DFT results

Calculations on CuAu-I AlGaAs₂ with PBEsol yield an energy of mixing ΔE_mix (reference states: AlAs and GaAs, both in space group F4̄3m) of 3.393 meV atom⁻¹.